hexagonal BiBa in P63/mmc, No. 194 was studied in vdW-DF-C09, where its elastic constant C44 equals 21.90 GPa and its Poisson's ratio (Voigt–Reuss–Hill average) equals 0.340.
tetragonal ScNi2B2C (scandium nickel borocarbide) in I4/mmm, No. 139 was studied in PET-OMat-S (machine-learned potential), where its elastic constant C44 equals 47.88 GPa, its largest normal-mode wavenumber at the simulation cell's Brillouin-zone center equals 1326 1/cm, its Poisson's ratio (Voigt–Reuss–Hill average) equals 0.334, its speed of sound (longitudinal, polycrystalline) equals 7.311 km/s, its shear sound speed (polycrystalline) equals 3.650 km/s and its Debye temperature from elastic constants equals 563.2 K.
Within SevenNet-0 (machine-learned potential), trigonal Ge3Si2C in P3m1, No. 156 (remark: doubtful: it relaxed to a cell whose proportions differ from the given one's by over 8%) is found to have an elastic constant C44 of 28.48 GPa, a Poisson's ratio (Voigt–Reuss–Hill average) of 0.365, an empirical-model Hv of 3.962 GPa, a speed of sound (longitudinal, polycrystalline) of 5.225 km/s, a shear sound speed (polycrystalline) of 2.407 km/s and a Debye temperature from elastic constants of 311.1 K.
Within PET-OMat-S (machine-learned potential), tetragonal CaBa3S4 in P4/mmm, No. 123 is found to have an elastic constant C44 of 19.52 GPa, a Poisson's ratio (Voigt–Reuss–Hill average) of 0.251, a speed of sound (longitudinal, polycrystalline) of 4.483 km/s, a shear sound speed (polycrystalline) of 2.586 km/s and a Debye temperature from elastic constants of 270.9 K.
Within GGA-PBEsol, cubic LaSi3 in Pm-3m, No. 221 is found to have an elastic constant C44 of 64.76 GPa.
Within PET-MAD-S 1.6 (machine-learned potential), tetragonal Pt5ScSb in P4/mmm, No. 123 is found to have an elastic constant C44 of 51.43 GPa, a Poisson's ratio (Voigt–Reuss–Hill average) of 0.327, a speed of sound (longitudinal, polycrystalline) of 3.858 km/s, a shear sound speed (polycrystalline) of 1.955 km/s and a Debye temperature from elastic constants of 251.7 K.
Within MACE-MPA-0 (machine-learned potential), trigonal Ag3Pt6Ru in P3m1, No. 156 is found to have an elastic constant C44 of 21.82 GPa, a Poisson's ratio (Voigt–Reuss–Hill average) of 0.381, a speed of sound (longitudinal, polycrystalline) of 3.843 km/s, a shear sound speed (polycrystalline) of 1.688 km/s and a Debye temperature from elastic constants of 224.9 K.
Within PET-OMat-S (machine-learned potential), CoAu2Ni2 in I4mm is found to have an elastic constant C44 of 79.89 GPa, a Poisson's ratio (Voigt–Reuss–Hill average) of 0.357, a speed of sound (longitudinal, polycrystalline) of 4.112 km/s, a shear sound speed (polycrystalline) of 1.939 km/s and a Debye temperature from elastic constants of 271.7 K.
Within PET-MAD-S 1.6 (machine-learned potential), tetragonal NaCsPo in P4/nmm, No. 129 is found to have an elastic constant C44 of 6.09 GPa, a Poisson's ratio (Voigt–Reuss–Hill average) of 0.279, a speed of sound (longitudinal, polycrystalline) of 2.157 km/s, a shear sound speed (polycrystalline) of 1.194 km/s and a Debye temperature from elastic constants of 113.5 K.
Within PET-MAD-S 1.6 (machine-learned potential), tetragonal Bi2PdRuHf2 in I-42d, No. 122 is found to have an elastic constant C44 of 40.09 GPa, a Poisson's ratio (Voigt–Reuss–Hill average) of 0.355, a speed of sound (longitudinal, polycrystalline) of 3.815 km/s, a shear sound speed (polycrystalline) of 1.811 km/s and a Debye temperature from elastic constants of 217.0 K.
trigonal HgB2C8N8 in P-3m1, No. 164 was studied in PET-MAD-S 1.6+D3(BJ) (machine-learned potential), where its elastic constant C44 equals 7.06 GPa and its Poisson's ratio (Voigt–Reuss–Hill average) equals 0.307.
Within MACE-MPA-0+D3(BJ) (machine-learned potential), InGaS2 in P3m1 (on the lattice of InGaSe2) is found to have an elastic constant C44 of 2.75 GPa and a Poisson's ratio (Voigt–Reuss–Hill average) of 0.213.
In4BiAs2Sb in P-4m2 was studied in MACE-MPA-0 (machine-learned potential), where its elastic constant C44 equals 21.38 GPa, its Poisson's ratio (Voigt–Reuss–Hill average) equals 0.344, its speed of sound (longitudinal, polycrystalline) equals 3.314 km/s, its shear sound speed (polycrystalline) equals 1.615 km/s and its Debye temperature from elastic constants equals 167.0 K.
Within r²SCAN, tetragonal PbCo4Sc5 in P4/mmm, No. 123 (remark: doubtful) is found to have an elastic constant C44 of 35.51 GPa, a Poisson's ratio (Voigt–Reuss–Hill average) of 0.281, a speed of sound (longitudinal, polycrystalline) of 4.656 km/s, a shear sound speed (polycrystalline) of 2.567 km/s and a Debye temperature from elastic constants of 328.6 K.
tetragonal In2CuSbSe2 in I-4m2, No. 119 (cell parameters taken from CuIn2AsSe2) was studied in MACE-MPA-0 (machine-learned potential), where its elastic constant C44 equals 24.73 GPa, its Poisson's ratio (Voigt–Reuss–Hill average) equals 0.386, its speed of sound (longitudinal, polycrystalline) equals 3.819 km/s, its shear sound speed (polycrystalline) equals 1.645 km/s and its Debye temperature from elastic constants equals 184.8 K.
tetragonal NiAg2Ir in I4/mmm, No. 139 was studied in PET-OMat-S (machine-learned potential), where its elastic constant C44 equals 57.36 GPa and its Poisson's ratio (Voigt–Reuss–Hill average) equals 0.421.
tetragonal CdCu2Sr2O2Se2 in I4/mmm, No. 139 (cell parameters taken from Sr2Cu2ZnO2Se2) was studied in MACE-MPA-0 (machine-learned potential), where its elastic constant C44 equals 0.32 GPa, its Poisson's ratio (Voigt–Reuss–Hill average) equals 0.416, its speed of sound (longitudinal, polycrystalline) equals 4.107 km/s, its shear sound speed (polycrystalline) equals 1.554 km/s and its Debye temperature from elastic constants equals 202.9 K.
tetragonal ZnLiSrAs2 in I-4m2, No. 119 was studied in PET-MAD-S 1.6 (machine-learned potential), where its elastic constant C44 equals 23.29 GPa, its Poisson's ratio (Voigt–Reuss–Hill average) equals 0.265, its speed of sound (longitudinal, polycrystalline) equals 4.269 km/s, its shear sound speed (polycrystalline) equals 2.413 km/s and its Debye temperature from elastic constants equals 290.9 K.
Within PET-OMat-S (machine-learned potential), hexagonal Pd3Zn in P63/mmc, No. 194 (cell parameters taken from MnPd3) is found to have an elastic constant C44 of 29.47 GPa, a Poisson's ratio (Voigt–Reuss–Hill average) of 0.403, a speed of sound (longitudinal, polycrystalline) of 4.221 km/s, a shear sound speed (polycrystalline) of 1.702 km/s and a Debye temperature from elastic constants of 231.9 K.
Within PET-OMat-S (machine-learned potential), tetragonal Ga3AuCa in I4mm, No. 107 is found to have an elastic constant C44 of 23.05 GPa, a Poisson's ratio (Voigt–Reuss–Hill average) of 0.366, a speed of sound (longitudinal, polycrystalline) of 3.308 km/s, a shear sound speed (polycrystalline) of 1.522 km/s and a Debye temperature from elastic constants of 186.4 K.
tetragonal Ga2CuRh2MnTi2 in P-4m2, No. 115 was studied in PET-OMat-S (machine-learned potential), where its elastic constant C44 equals 95.88 GPa, its Poisson's ratio (Voigt–Reuss–Hill average) equals 0.317, its speed of sound (longitudinal, polycrystalline) equals 5.615 km/s, its shear sound speed (polycrystalline) equals 2.909 km/s and its Debye temperature from elastic constants equals 404.4 K.
Within SevenNet-0 (machine-learned potential), Li3LuBi2 in P-3m1 is found to have an elastic constant C44 of 16.81 GPa, a Poisson's ratio (Voigt–Reuss–Hill average) of 0.330, a speed of sound (longitudinal, polycrystalline) of 2.935 km/s, a shear sound speed (polycrystalline) of 1.477 km/s and a Debye temperature from elastic constants of 175.0 K.
tetragonal MnPd8 in I4/mmm, No. 139 was studied in MACE-MPA-0 (machine-learned potential), where its elastic constant C44 equals 79.45 GPa, its Poisson's ratio (Voigt–Reuss–Hill average) equals 0.342, its speed of sound (longitudinal, polycrystalline) equals 4.376 km/s, its shear sound speed (polycrystalline) equals 2.146 km/s and its Debye temperature from elastic constants equals 288.4 K.
Experimentally, AgGaSe2 (chalcopyrite, I-42d) has a Debye temperature of 156 K. tetragonal AgGaSe2 (silver gallium diselenide) in P-4m2, No. 115 was studied in PET-OMat-S (machine-learned potential), where its elastic constant C44 equals 24.46 GPa, its Poisson's ratio (Voigt–Reuss–Hill average) equals 0.339, its speed of sound (longitudinal, polycrystalline) equals 3.695 km/s, its shear sound speed (polycrystalline) equals 1.824 km/s and its Debye temperature from elastic constants equals 206.4 K.
Within PET-OMat-S (machine-learned potential), tetragonal NiCr8 in I4/mmm, No. 139 is found to have an elastic constant C44 of 27.34 GPa, a Poisson's ratio (Voigt–Reuss–Hill average) of 0.387, a speed of sound (longitudinal, polycrystalline) of 6.047 km/s, a shear sound speed (polycrystalline) of 2.601 km/s and a Debye temperature from elastic constants of 387.5 K.
Within SevenNet-l3i5 (machine-learned potential), Ca2OF2 in P-3m1 is found to have an elastic constant C44 of 51.85 GPa, a Poisson's ratio (Voigt–Reuss–Hill average) of 0.301, a speed of sound (longitudinal, polycrystalline) of 6.402 km/s, a shear sound speed (polycrystalline) of 3.414 km/s and a Debye temperature from elastic constants of 470.9 K.
Within PET-OMat-S (machine-learned potential), trigonal PdCo5 in P-3m1, No. 164 is found to have an elastic constant C44 of 76.18 GPa, a Poisson's ratio (Voigt–Reuss–Hill average) of 0.281, a speed of sound (longitudinal, polycrystalline) of 5.629 km/s, a shear sound speed (polycrystalline) of 3.105 km/s and a Debye temperature from elastic constants of 453.0 K.
Within PET-MAD-S 1.6 (machine-learned potential), tetragonal ZnSr2Ba2 in I4/mmm, No. 139 is found to have an elastic constant C44 of 10.37 GPa, a Poisson's ratio (Voigt–Reuss–Hill average) of 0.238, a speed of sound (longitudinal, polycrystalline) of 2.749 km/s, a shear sound speed (polycrystalline) of 1.613 km/s and a Debye temperature from elastic constants of 146.3 K.
trigonal PbCa2Br6 in P-31m, No. 162 was studied in PET-OMat-S+D3(BJ) (machine-learned potential), where its elastic constant C44 equals 5.43 GPa and its Poisson's ratio (Voigt–Reuss–Hill average) equals 0.279.
Within SevenNet-l3i5 (machine-learned potential), Nb7Ir in R-3m is found to have an elastic constant C44 of 30.28 GPa, a Poisson's ratio (Voigt–Reuss–Hill average) of 0.431, a speed of sound (longitudinal, polycrystalline) of 4.973 km/s, a shear sound speed (polycrystalline) of 1.736 km/s and a Debye temperature from elastic constants of 224.2 K.
tetragonal WMnB in P4/mbm, No. 127 (cell parameters taken from MoWB) was studied in r²SCAN (remark: doubtful), where its elastic constant C44 equals 97.92 GPa, its Poisson's ratio (Voigt–Reuss–Hill average) equals 0.004, its speed of sound (longitudinal, polycrystalline) equals 4.766 km/s, its shear sound speed (polycrystalline) equals 3.364 km/s and its Debye temperature from elastic constants equals 471.8 K.
Within MACE-MPA-0 (machine-learned potential), hexagonal PbHOBr in P63mc, No. 186 is found to have an elastic constant C44 of 10.75 GPa, a Poisson's ratio (Voigt–Reuss–Hill average) of 0.359, a speed of sound (longitudinal, polycrystalline) of 2.979 km/s, a shear sound speed (polycrystalline) of 1.398 km/s and a Debye temperature from elastic constants of 169.6 K.